[DFT-PBE] CaF2, (010) film, about 8 Å thick, with Br for the outermost F: electron affinity χ = 3.54 eV
[DFT (LDA)] MgCdI3Cl, two-dimensional crystal: electron affinity χ = 4.10 eV